Calculated properties

Within harmonic transition-state theory on r2SCAN+rVV10//rev-vdW-DF2, the reaction Rh(C2H4)2(acac)* → Rh(CH3C(O)CHC(CH2)O)(C2H4)2* + H* on Rh(111) precovered with 10.2 Si per nm² (1.57 nm² cell, acac: acetylacetonate) (remark: the same calculation in rev-vdW-DF2 missed its lab check on clean surfaces' barriers; the surface itself rearranges; the slab's lower magnetic state isn't used; may be too fast, as any rise to the separated fragments isn't counted) is found to have a log10 of the reaction probability per collision from the gas (300 °C) of 0.0.